Simulation summary

molybdenum disilicide (MoSi2) in I4/mmm, no. 139, free-standing [001] NW (diameter 0.77 nm), 27 atoms per repeat, as Mo9Si18; RPBE on rescaled r2SCAN geometries; N(EF) 0.585 states/(eV atom)